DFT results

SCAN run on Mn2CoZnC [P4/mmm] (remark: doubtful) finished: E_f = -0.07 eV/atom